DFT results

RPBE predicts that the (410) surface of MgCuAs (Pnma) (remark: on (410), next to Cu) has a dissociative adsorption barrier of gas-phase H₂ (RPBE) of 1.04 eV and a RPBE transition-state energy for H₂ dissociation of 1.04 eV.

RPBE predicts that the (001) face of CoLaGeN (P4/nmm) (remark: on the LaN side of (001), next to La and N) has a dissociative adsorption barrier of gas-phase H₂ (RPBE) of 0.17 eV, a RPBE transition-state energy for H₂ dissociation of 0.17 eV and an E_ads(dissociated H₂, adjacent fragments, RPBE) of -0.42 eV.

RPBE gives the (010) face of Sc₃Sb₂Se (Immm) (remark: on (010), next to Sb and Sc) a dissociative adsorption barrier of gas-phase H₂ (RPBE) of 1.403 eV and a RPBE transition-state energy for H₂ dissociation of 1.40 eV.

RPBE predicts that the (100) face of Sc₄AsS₃ (I4/mmm) (remark: on (100), next to Sc) has a dissociative adsorption barrier of gas-phase H₂ (RPBE) of 1.43 eV and a RPBE transition-state energy for H₂ dissociation of 1.43 eV.

RPBE gives the (101̄0) face of BePd₆Sb₂ (P6̄2m) (remark: on (10−10), next to Pd) a dissociative adsorption barrier of gas-phase H₂ (RPBE) of 0.34 eV, a RPBE transition-state energy for H₂ dissociation of 0.34 eV and an E_ads(dissociated H₂, adjacent fragments, RPBE) of -0.15 eV.

RPBE gives the (001) face of Mg₇Tm (Cmcm) (remark: on (001), next to Tm) a dissociative adsorption barrier of gas-phase H₂ (RPBE) of 0.119 eV, a dissociation barrier of adsorbed H₂ (RPBE) of 0.18 eV and a RPBE transition-state energy for H₂ dissociation of 0.12 eV.

RPBE gives the (001) surface of TaPdPt2 (Pmmn) (remark: on (001), next to Ta) a dissociative adsorption barrier of gas-phase H₂ (RPBE) of 0.29 eV and a RPBE transition-state energy for H₂ dissociation of 0.29 eV.

RPBE predicts that the (112) face of GaZn₃Ca (I4mm) (remark: on the Ga side of (112), next to Ca, Ga and Zn) has a dissociative adsorption barrier of gas-phase H₂ (RPBE) of 0.81 eV, a RPBE transition-state energy for H₂ dissociation of 0.81 eV and an E_ads(dissociated H₂, adjacent fragments, RPBE) of -0.02 eV.